Calculated properties

With SCAN, we obtain for ordered CaPd2Si0.5Ge0.5As (space group No. 38) (remark: doubtful: it includes the strain energy of another functional's geometry) an energy of mixing from CaPd2SiAs and CaPd2GeAs in the I4mm structure of -1.647 meV/atom.

Calculations on Mg3BeS2Se2 (space group No. 160) with r2SCAN+D3(BJ) (remark: doubtful) yield a mean electron mass of 0.28 electron masses.

Calculations on Ag2GeS3 (space group No. 36) with r²SCAN (remark: without LO-TO splitting) yield a top optical phonon of 415 cm⁻¹.

With LDA, we obtain for Cu2YGaS4 (space group No. 82) a mean electron mass of 0.27 electron masses.